First-principles data

SnSb7 in R3m, +0.5% uniaxial strain along [11-20] by DFT (LDA) -> volume 29 Å³/atom
rhodium germanide in Pm-3m, shear strain of +4.5% between the [110] and [001] directions by PW91 -> density of states within about 0.2 eV of the Fermi level 1.197 states/eV per atom, mean Fermi velocity 3.347 10⁵ m/s, energy relative to the unstrained cell 3.162 meV/atom, shear stress 1.631 GPa
CsBa2AsCl2 in P-6m2, +0.75% uniaxial strain along [11-20] by revTPSS -> theoretical band gap 1.2 eV
Au2In in Amm2, +3% biaxial strain parallel to (001), zero out-of-plane strain by DFT-PBE -> mean distance to the nearest neighbour 2.941 Å, shortest distance from Au to its first shell of neighbours 2.919 Å, longest distance from Au to its first shell of neighbours 3.475 Å